Simulation summary

According to r²SCAN+rVV10, OH adsorbed on fluorinated monoclinic ZrO2(001), with 7.5 bridging F per nm² (coverage 0.93 per nm², intact) has a shortest interfacial O-Zr bond, adsorbate O to substrate Zr of 2.15 angstrom and a largest O-H bond length change upon adsorption of -0.005 angstrom.